Relaxed structures from a DFT study of Cd on Ga's site at the threading screw (c-type) dislocation in GaN (P63mc)

They can include metastable forms and reference structures, such as a clean host or a free molecule. Learned potentials proposed many of the starting structures, and made any amorphous part.

The defect in the dipole's cell (CdGa335N336, charge -1), relaxed in r2SCAN:
672
Lattice="17.5781 -19.2567 2.5678 20.6375 19.2567 -2.5087 0 0 10.3674" pbc="T T T"
N 15.388 13.298 -1.401
N 16.974 10.529 -1.342
N 23.316 10.563 -1.302
N 24.9 13.328 -1.288
N 20.143 10.552 -1.243
N 18.554 13.313 -1.19
N 21.728 13.323 -1.157
N 23.302 16.092 -0.984
Ga 13.751 8.703 -0.922
Ga 26.523 8.727 -0.888
N 20.135 16.083 -0.936
Ga 15.349 11.455 -0.812
Ga 15.345 5.951 -0.66
Ga 24.921 5.988 -0.68
Ga 16.943 8.702 -0.685
Ga 23.33 8.728 -0.667
Ga 24.927 11.475 -0.73
Ga 20.136 8.718 -0.598
Ga 18.537 11.463 -0.62
Ga 21.732 11.47 -0.595
Ga 16.937 14.219 -0.581
Ga 18.542 5.963 -0.51
Ga 21.733 5.978 -0.513
Ga 20.129 14.213 -0.455
Ga 23.324 14.221 -0.505
Ga 16.953 3.214 -0.327
Ga 20.144 3.224 -0.278
Ga 23.326 3.243 -0.346
N 4.251 3.241 -0.247
Ga 18.531 16.96 -0.23
Ga 21.712 16.965 -0.215
Ga 12.198 0.463 0.021
Ga 15.385 0.468 -0.007
Ga 18.569 0.471 0.005
Ga 21.741 0.482 0.012
Ga 24.887 0.512 -0.013
N 32.813 3.217 0.008
N 7.495 3.228 0.062
N 9.265 0.387 0.236
Ga 2.634 2.288 0.237
Ga 23.385 -2.265 0.381
Ga 5.828 2.286 0.357
Ga 34.469 2.276 0.392
N 28.268 -3.169 0.486
Ga 13.825 -2.282 0.483
N 9.051 5.946 0.504
N 31.229 5.966 0.474
Ga 26.579 -2.243 0.616
Ga 31.253 2.223 0.632
N 29.582 3.206 0.634
N 10.618 8.697 0.694
N 29.657 8.73 0.735
Ga 24.983 -5.019 0.78
N 8.951 -3.147 0.778
N 10.739 3.212 0.81
N 7.433 -5.926 0.921
Ga 12.244 -5.023 0.909
Ga 10.635 -2.243 0.94
Ga 9.05 2.385 0.875
Ga 7.393 5.03 0.875
Ga 32.869 5.013 0.852
N 28.066 5.963 0.926
N 12.221 5.942 0.971
N 13.793 8.695 1.035
Ga 10.651 -7.771 1.142
Ga 26.568 -7.782 1.079
Ga 8.985 7.777 1.149
N 26.487 8.731 1.067
N 15.397 11.432 1.14
Ga 28.165 -4.995 1.176
N 24.902 11.496 1.225
N 5.819 -3.165 1.32
N 26.492 3.177 1.332
Ga 29.714 5.012 1.308
N 15.372 5.919 1.297
N 24.902 5.957 1.275
N 16.967 8.683 1.268
N 23.315 8.722 1.287
N 18.557 11.466 1.334
Ga 29.744 -7.783 1.435
Ga 9.065 -4.985 1.365
N 31.427 -3.133 1.351
N 13.8 3.136 1.438
Ga 10.583 5.024 1.391
N 18.553 5.931 1.445
N 21.73 5.948 1.442
N 20.14 8.707 1.355
N 21.728 11.48 1.358
N 16.987 14.234 1.374
N 23.313 14.252 1.45
Ga 7.479 -7.772 1.499
N 34.548 -3.16 1.534
Ga 12.165 7.788 1.534
Ga 28.116 7.798 1.543
N 20.143 14.238 1.499
Ga 29.774 -2.198 1.577
N 16.971 3.165 1.63
N 23.331 3.184 1.611
Ga 13.759 10.54 1.64
Ga 31.348 -5.016 1.698
N 7.165 -0.372 1.667
N 28.256 0.357 1.714
N 20.152 3.179 1.678
Ga 26.524 10.564 1.716
N 18.559 17 1.724
N 21.721 17.003 1.739
Ga 5.878 -5.032 1.788
N 4.168 -0.391 1.811
Ga 28.127 2.294 1.829
Ga 26.53 5.055 1.81
Ga 15.347 7.784 1.836
Ga 24.931 7.81 1.846
Ga 15.384 13.252 1.828
Ga 7.399 -2.253 1.893
N 1.029 -0.408 1.861
N 36.077 -0.405 1.932
N 32.897 -0.346 1.879
N 15.413 0.395 1.949
Ga 13.752 5.028 1.867
Ga 16.952 10.527 1.888
Ga 23.334 10.56 1.927
Ga 24.93 13.317 1.94
N 12.251 0.29 1.977
N 18.587 0.418 1.96
N 21.773 0.425 1.97
N 24.976 0.415 1.952
Ga 18.545 7.79 1.995
Ga 21.738 7.806 2
Ga 20.139 10.549 1.988
Ga 18.541 13.292 2.042
N 29.551 -0.273 2.054
Ga 12.229 2.22 2.054
Ga 16.95 5.042 2.096
Ga 23.338 5.06 2.081
Ga 21.734 13.303 2.073
Ga 4.253 -2.28 2.194
Ga 32.937 -2.267 2.187
N 2.622 2.352 2.193
Ga 20.146 5.051 2.161
Ga 23.324 16.057 2.243
N 15.41 -16.012 2.311
N 18.616 -16.019 2.256
N 17.014 -2.336 2.278
N 20.204 -2.325 2.26
N 23.405 -2.322 2.339
Ga 8.807 0.344 2.312
Ga 15.38 2.289 2.317
Ga 24.941 2.313 2.277
N 5.805 2.378 2.306
Ga 20.13 16.044 2.29
N 13.836 -2.361 2.434
Ga 18.564 2.301 2.396
Ga 21.752 2.309 2.394
N 34.452 2.359 2.352
N 17.006 -13.283 2.506
N 20.213 -13.283 2.513
N 18.611 -5.071 2.485
N 21.808 -5.064 2.532
N 18.609 -10.547 2.608
N 17.009 -7.813 2.631
N 20.211 -7.807 2.617
N 15.417 -5.08 2.585
N 26.636 -2.342 2.591
Ga 2.602 0.462 2.595
Ga 5.718 0.473 2.589
N 31.23 2.436 2.63
N 13.79 -13.29 2.657
N 23.425 -13.291 2.694
N 15.402 -10.552 2.686
N 21.814 -10.547 2.685
N 25.005 -5.054 2.735
Ga 17.005 -0.452 2.7
Ga 20.183 -0.444 2.701
Ga 23.374 -0.432 2.727
Ga 26.584 -0.43 2.747
Ga 34.491 0.455 2.697
Ga 37.658 0.454 2.675
Ga 31.373 0.552 2.685
Ga 17.018 -16.971 2.808
N 13.812 -7.816 2.796
N 23.41 -7.803 2.754
Ga 13.846 -0.458 2.753
N 8.964 2.269 2.831
N 7.42 5.057 2.828
N 32.849 5.083 2.808
N 25.014 -10.554 2.917
N 12.199 -10.538 2.911
N 12.232 -5.091 2.861
N 10.68 -2.421 2.9
N 26.599 -7.803 3.034
Ga 18.614 -3.201 2.977
Ga 21.8 -3.19 3.011
Ga 4.202 3.211 2.98
Ga 15.42 -14.222 3.13
Ga 18.608 -14.22 3.063
N 10.61 -7.772 3.099
N 28.2 -5.066 3.136
Ga 15.443 -3.21 3.067
Ga 10.718 -0.535 3.108
N 9.027 7.761 3.107
Ga 21.793 -14.221 3.15
Ga 17.017 -11.47 3.24
Ga 20.201 -11.466 3.242
Ga 17.027 -5.961 3.204
Ga 20.208 -5.951 3.181
Ga 24.996 -3.169 3.182
Ga 32.873 3.199 3.228
Ga 15.429 -8.721 3.343
Ga 18.613 -8.712 3.258
Ga 21.796 -8.707 3.323
Ga 23.391 -5.943 3.308
N 9.012 -4.992 3.326
Ga 7.376 3.177 3.274
N 29.633 5.037 3.269
Ga 13.826 -11.473 3.389
Ga 23.384 -11.469 3.404
N 29.785 -7.808 3.391
Ga 13.853 -5.975 3.385
Ga 12.303 -3.241 3.365
N 10.627 4.969 3.353
Ga 24.975 -8.712 3.537
N 7.435 -7.755 3.456
N 29.906 -2.461 3.541
N 12.205 7.75 3.492
N 28.069 7.797 3.5
Ga 12.239 -8.707 3.571
Ga 26.56 -5.952 3.6
N 13.793 10.528 3.596
Ga 10.65 -11.472 3.681
Ga 10.656 -5.935 3.728
N 31.421 -5.101 3.652
N 5.848 -4.981 3.746
Ga 28.182 -3.238 3.71
Ga 8.978 5.923 3.727
Ga 31.29 5.943 3.699
N 26.49 10.564 3.672
N 27.949 2.269 3.781
N 13.797 4.984 3.825
N 26.459 5.05 3.764
N 15.379 7.762 3.791
N 24.896 7.806 3.8
N 16.974 10.528 3.839
N 15.411 13.287 3.763
Ga 9.064 -8.698 3.902
Ga 28.152 -8.715 3.863
N 7.432 -2.172 3.851
Ga 29.633 3.208 3.87
N 18.557 7.776 3.948
Ga 10.57 8.696 3.92
N 20.143 10.552 3.941
N 23.316 10.563 3.881
N 24.9 13.328 3.895
Ga 29.748 -5.973 4.024
Ga 9.081 -3.166 3.983
N 12.242 2.176 4
Ga 10.566 3.138 4.002
N 23.304 5.041 4.034
N 21.727 7.795 3.953
Ga 29.703 8.718 3.962
N 18.552 13.315 3.998
N 21.726 13.324 4.027
Ga 7.479 -5.932 4.149
N 4.259 -2.233 4.149
N 33.004 -2.246 4.13
Ga 29.732 -0.673 4.143
N 16.967 5.011 4.05
N 20.14 5.026 4.114
N 24.869 2.285 4.228
Ga 12.155 5.933 4.198
Ga 28.108 5.97 4.154
N 20.121 16.086 4.245
N 23.297 16.093 4.199
N 15.382 2.247 4.271
N 21.725 2.276 4.347
Ga 13.752 8.702 4.263
Ga 26.523 8.727 4.295
Ga 31.401 -3.299 4.394
N 18.557 2.265 4.35
Ga 15.352 11.456 4.382
Ga 5.898 -3.177 4.545
N 2.647 0.502 4.548
N 5.85 0.533 4.521
Ga 15.345 5.951 4.524
Ga 24.921 5.989 4.504
Ga 16.944 8.702 4.498
Ga 23.329 8.729 4.516
Ga 24.927 11.475 4.453
N 31.32 0.43 4.634
N 37.677 0.494 4.63
Ga 26.501 3.26 4.559
Ga 20.136 8.719 4.585
Ga 18.535 11.462 4.564
Ga 21.731 11.471 4.588
Ga 16.93 14.214 4.613
N 13.776 -0.508 4.71
N 16.975 -0.49 4.654
N 20.154 -0.482 4.655
N 23.307 -0.478 4.68
N 26.391 -0.481 4.705
N 34.503 0.493 4.65
Ga 13.743 3.201 4.66
Ga 18.542 5.963 4.674
Ga 21.732 5.979 4.671
Ga 20.127 14.215 4.729
Ga 23.323 14.221 4.679
N 17.01 -16.913 4.766
Ga 34.528 -3.224 4.759
Ga 23.323 3.244 4.838
N 18.594 -3.227 4.932
Ga 7.506 -0.405 4.906
Ga 27.994 0.524 4.91
N 4.249 3.239 4.937
Ga 16.953 3.214 4.857
Ga 20.143 3.225 4.906
N 18.605 -14.173 5.018
N 15.391 -3.232 5.024
N 21.794 -3.224 4.967
Ga 4.257 -0.45 5.045
Ga 18.513 16.958 4.963
Ga 21.705 16.965 4.967
N 15.408 -14.173 5.085
N 21.801 -14.168 5.104
N 20.207 -5.965 5.136
N 24.995 -3.223 5.139
Ga 1.056 -0.461 5.09
Ga 32.895 -0.495 5.09
N 10.465 -0.406 5.089
N 17.006 -11.44 5.193
N 20.207 -11.439 5.195
N 18.608 -8.703 5.211
N 17.003 -5.967 5.158
Ga 36.085 -0.473 5.16
Ga 12.197 0.463 5.205
Ga 15.383 0.468 5.176
Ga 18.566 0.471 5.188
Ga 21.735 0.484 5.197
Ga 24.876 0.515 5.173
N 7.493 3.225 5.245
N 32.807 3.211 5.19
N 13.804 -11.441 5.344
N 15.404 -8.705 5.297
N 21.811 -8.707 5.277
N 13.796 -5.963 5.341
N 23.411 -5.967 5.264
N 12.167 -3.206 5.329
N 23.408 -11.452 5.358
N 9.263 0.386 5.42
Ga 2.631 2.287 5.421
Ga 15.42 -16.054 5.54
Ga 18.602 -16.05 5.484
N 12.199 -8.702 5.528
N 25.009 -8.723 5.493
Ga 17.005 -2.283 5.507
Ga 20.19 -2.278 5.488
Ga 5.826 2.284 5.541
N 10.608 -11.462 5.638
N 26.607 -5.964 5.558
Ga 23.372 -2.265 5.562
Ga 34.457 2.26 5.575
Ga 17.013 -13.301 5.736
Ga 20.194 -13.296 5.742
N 10.592 -5.935 5.687
Ga 18.608 -5.035 5.714
N 28.209 -3.182 5.658
Ga 13.824 -2.282 5.666
N 9.047 5.939 5.686
N 31.229 5.964 5.657
Ga 18.607 -10.544 5.838
N 28.191 -8.737 5.82
Ga 20.203 -7.788 5.847
Ga 15.425 -5.038 5.815
Ga 21.794 -5.029 5.761
Ga 26.537 -2.243 5.796
Ga 31.248 2.222 5.826
N 29.579 3.206 5.819
Ga 13.832 -13.302 5.883
Ga 23.376 -13.304 5.92
Ga 15.423 -10.548 5.916
Ga 21.792 -10.544 5.914
N 9.021 -8.699 5.858
Ga 17.017 -7.792 5.861
N 10.608 8.68 5.876
N 29.657 8.73 5.919
Ga 13.832 -7.792 6.026
Ga 23.387 -7.788 5.982
N 29.771 -5.969 5.969
Ga 24.973 -5.02 5.963
N 8.95 -3.147 5.962
N 10.738 3.209 5.993
Ga 32.868 5.009 6.035
Ga 24.977 -10.556 6.144
Ga 12.238 -10.547 6.138
N 7.433 -5.926 6.105
Ga 12.243 -5.023 6.093
Ga 10.635 -2.243 6.123
Ga 9.049 2.383 6.058
Ga 7.39 5.026 6.058
N 28.065 5.964 6.109
N 12.22 5.937 6.155
N 13.792 8.684 6.218
Ga 10.651 -7.772 6.326
Ga 26.564 -7.787 6.259
N 31.386 -3.171 6.332
Ga 8.978 7.767 6.333
N 26.488 8.731 6.251
N 15.413 11.399 6.332
Ga 28.143 -5.006 6.367
N 24.903 11.495 6.408
Ga 9.064 -4.985 6.548
N 5.817 -3.165 6.503
N 26.485 3.185 6.515
Ga 29.714 5.012 6.492
N 15.372 5.915 6.481
N 24.9 5.96 6.459
N 16.973 8.67 6.451
N 20.141 8.706 6.539
N 23.315 8.722 6.47
N 18.559 11.463 6.518
N 21.73 11.479 6.541
Ga 29.734 -7.795 6.628
N 13.799 3.134 6.622
Ga 10.581 5.021 6.575
N 18.554 5.927 6.629
N 21.73 5.948 6.625
N 16.974 14.23 6.569
N 23.315 14.251 6.634
Ga 7.479 -7.772 6.683
N 34.526 -3.167 6.711
Ga 29.71 -2.198 6.656
Ga 12.162 7.783 6.717
Ga 28.116 7.798 6.727
N 20.146 14.235 6.682
Ga 31.329 -5.064 6.826
N 16.971 3.163 6.814
N 23.329 3.185 6.795
Ga 13.755 10.533 6.816
N 7.163 -0.372 6.851
N 28.248 0.381 6.886
N 20.152 3.177 6.862
Ga 26.525 10.563 6.9
N 18.6 17 6.912
N 21.736 17.004 6.92
Ga 5.878 -5.032 6.971
N 1.024 -0.408 7.045
N 4.165 -0.391 6.995
N 32.866 -0.343 7.047
Ga 28.119 2.306 7.015
Ga 26.528 5.059 6.995
Ga 15.348 7.781 7.019
Ga 24.931 7.811 7.03
Ga 15.362 13.232 7.003
Ga 7.398 -2.253 7.077
N 36.065 -0.407 7.118
N 29.572 -0.212 7.149
N 15.412 0.394 7.132
N 18.586 0.418 7.144
N 24.974 0.418 7.137
Ga 13.751 5.026 7.051
Ga 16.961 10.512 7.072
Ga 23.335 10.56 7.111
Ga 24.932 13.316 7.123
N 12.25 0.289 7.161
N 21.771 0.426 7.154
Ga 12.229 2.219 7.239
Ga 18.549 7.785 7.179
Ga 21.739 7.805 7.184
Ga 20.141 10.548 7.171
Ga 18.538 13.292 7.222
Ga 16.95 5.041 7.28
Ga 20.147 5.049 7.345
Ga 23.338 5.06 7.265
Ga 21.735 13.301 7.256
N 18.612 -16.022 7.44
Ga 4.25 -2.28 7.377
N 20.197 -2.325 7.444
Ga 32.908 -2.274 7.365
N 2.62 2.352 7.377
Ga 23.333 16.056 7.426
N 15.4 -16.025 7.496
N 17.012 -2.336 7.462
N 23.387 -2.322 7.521
Ga 8.805 0.343 7.496
Ga 15.38 2.288 7.501
Ga 24.939 2.315 7.462
N 5.804 2.378 7.49
N 34.446 2.35 7.532
Ga 20.152 16.041 7.475
N 13.835 -2.361 7.618
Ga 18.563 2.3 7.58
Ga 21.752 2.309 7.578
N 17.002 -13.288 7.69
N 20.211 -13.285 7.697
N 18.608 -5.071 7.668
N 21.802 -5.065 7.716
N 13.789 -13.292 7.84
N 18.606 -10.549 7.792
N 17.008 -7.813 7.815
N 20.208 -7.808 7.8
N 15.416 -5.08 7.769
N 26.583 -2.34 7.762
Ga 2.599 0.461 7.779
Ga 5.716 0.473 7.773
N 31.231 2.454 7.826
N 23.422 -13.294 7.877
N 15.401 -10.553 7.87
N 21.811 -10.549 7.868
N 23.404 -7.806 7.937
N 24.993 -5.057 7.919
Ga 13.845 -0.459 7.937
Ga 17.005 -0.453 7.883
Ga 20.182 -0.445 7.885
Ga 23.372 -0.432 7.91
Ga 26.583 -0.433 7.934
Ga 34.472 0.44 7.892
Ga 37.651 0.453 7.86
Ga 31.368 0.571 7.881
Ga 17.014 -16.975 7.992
N 13.811 -7.816 7.98
N 12.232 -5.091 8.045
N 8.963 2.269 8.014
N 7.42 5.057 8.012
N 32.851 5.088 7.991
N 25.009 -10.56 8.1
N 12.199 -10.539 8.094
N 10.681 -2.422 8.083
Ga 18.606 -14.223 8.247
N 26.587 -7.816 8.215
Ga 18.611 -3.201 8.161
Ga 21.791 -3.19 8.196
Ga 4.201 3.211 8.164
Ga 15.416 -14.229 8.313
Ga 21.791 -14.223 8.334
N 10.61 -7.772 8.283
N 28.172 -5.09 8.322
Ga 15.442 -3.21 8.251
Ga 10.717 -0.535 8.292
N 9.028 7.762 8.292
Ga 17.014 -11.473 8.423
Ga 20.199 -11.468 8.426
Ga 18.611 -8.714 8.441
Ga 17.025 -5.962 8.388
Ga 20.204 -5.953 8.365
Ga 24.971 -3.171 8.368
Ga 32.879 3.205 8.414
Ga 15.429 -8.722 8.527
Ga 21.792 -8.71 8.507
Ga 23.382 -5.947 8.492
N 9.012 -4.992 8.509
Ga 12.303 -3.241 8.549
N 29.743 -2.446 8.527
Ga 7.376 3.178 8.458
N 10.626 4.969 8.537
N 29.633 5.041 8.452
Ga 13.826 -11.475 8.573
Ga 23.38 -11.472 8.587
N 29.755 -7.853 8.579
N 7.436 -7.755 8.64
Ga 13.852 -5.976 8.568
Ga 24.966 -8.719 8.72
N 31.402 -5.322 8.698
N 12.204 7.75 8.676
N 28.069 7.797 8.684
Ga 12.239 -8.708 8.755
Ga 26.542 -5.968 8.786
N 13.793 10.525 8.775
Ga 10.65 -11.473 8.864
Ga 10.656 -5.936 8.912
N 5.849 -4.981 8.929
Ga 28.127 -3.252 8.871
N 26.46 5.049 8.949
Ga 8.978 5.924 8.912
Ga 31.29 5.944 8.882
N 26.49 10.564 8.856
N 7.434 -2.172 9.035
N 27.956 2.269 8.968
N 13.796 4.984 9.009
N 15.378 7.762 8.975
N 24.896 7.805 8.984
Ga 9.065 -8.698 9.085
Ga 28.132 -8.738 9.051
Ga 29.636 3.212 9.052
N 18.557 7.776 9.132
N 21.727 7.795 9.137
Ga 10.572 8.699 9.106
Ga 29.703 8.718 9.146
Ga 29.733 -6.008 9.197
Ga 9.082 -3.166 9.166
Ga 29.7 -0.71 9.228
N 12.242 2.176 9.184
Ga 10.566 3.138 9.186
N 16.967 5.011 9.234
N 23.305 5.04 9.218
Ga 7.48 -5.933 9.332
N 4.265 -2.232 9.332
N 33.174 -2.12 9.269
N 20.141 5.026 9.298
Ga 28.109 5.971 9.338
N 24.872 2.284 9.413
Ga 12.155 5.933 9.382
N 15.383 2.246 9.455
N 18.558 2.265 9.534
N 21.727 2.275 9.531
Cd 31.375 -3.347 9.571
Ga 5.902 -3.177 9.728
N 2.651 0.503 9.732
N 5.852 0.535 9.705
Ga 26.506 3.257 9.743
N 16.977 -0.491 9.838
N 20.158 -0.482 9.839
N 31.311 0.412 9.83
N 34.524 0.529 9.843
N 37.685 0.499 9.813
Ga 13.743 3.201 9.844
N 17.007 -16.915 9.949
Ga 34.551 -3.207 9.941
N 13.777 -0.508 9.893
N 23.316 -0.479 9.863
N 26.41 -0.478 9.897
N 18.598 -3.227 10.116
Ga 7.508 -0.404 10.089
Ga 28.027 0.511 10.098
N 18.605 -14.174 10.202
N 15.392 -3.232 10.207
N 21.803 -3.223 10.153
Ga 4.26 -0.45 10.228
N 15.406 -14.176 10.268
N 21.8 -14.168 10.287
N 17.004 -5.967 10.342
N 20.21 -5.964 10.32
N 25.018 -3.219 10.331
Ga 1.061 -0.46 10.273
Ga 32.919 -0.48 10.272
Ga 36.091 -0.469 10.338
N 10.466 -0.406 10.273
N 17.006 -11.441 10.377
N 20.207 -11.439 10.379
N 18.608 -8.703 10.394
N 23.416 -5.965 10.449
N 23.408 -11.451 10.542
N 13.805 -11.44 10.528
N 15.405 -8.704 10.481
N 21.812 -8.706 10.461
N 13.796 -5.963 10.525
N 12.168 -3.206 10.513
Ga 15.415 -16.059 10.722
Ga 18.6 -16.051 10.668
N 12.2 -8.701 10.711
N 25.012 -8.721 10.677
N 26.619 -5.961 10.746
Ga 17.007 -2.283 10.691
Ga 20.195 -2.278 10.672
N 10.608 -11.461 10.821
Ga 17.012 -13.302 10.919
Ga 20.193 -13.296 10.926
N 10.592 -5.935 10.871
Ga 18.61 -5.035 10.898
Ga 21.798 -5.029 10.945
Ga 18.607 -10.544 11.022
N 9.022 -8.699 11.042
N 28.193 -8.733 11.01
Ga 17.018 -7.791 11.045
Ga 20.204 -7.787 11.031
Ga 15.426 -5.038 10.999
Ga 13.833 -13.3 11.067
Ga 23.376 -13.303 11.104
Ga 15.424 -10.547 11.099
Ga 21.792 -10.543 11.098
Ga 13.833 -7.792 11.21
Ga 23.39 -7.786 11.167
N 29.803 -5.949 11.166
Ga 24.978 -10.554 11.328
Ga 12.238 -10.546 11.322
